Simulation summary

Compound, Symmetry, Theory, Result
PaScMg₂S₆, R3, DFT-r2SCAN, mean Bader charge (Mg) 1.71 e; mean Bader charge (Sc) 1.91 e; mean Bader charge (Pa) 2.39 e; mean Bader charge (S) -1.29 e
MoTaHf, Imma, DFT-r2SCAN, field gradient Vzz (Hf) 3.45 ×10²¹ V/m²; field gradient's asymmetry (Hf) 0.28; quadrupole coupling size (Hf) 281 MHz; highest NQR line (Hf) 59.7 MHz; field gradient Vzz (Ta) -4.42 ×10²¹ V/m²; field gradient's asymmetry (Ta) 0.35